First-principles data

Task: estimate the HSE06 hybrid DFT result for monoclinic Pb6SnGeSe8 (space group Cm) (remark: doubtful: it includes the strain energy of another functional's geometry).
Answer: mixing energy relative to Pb3GeSe4 and SnPb3Se4 in the C2/m structure -0.322 meV per atom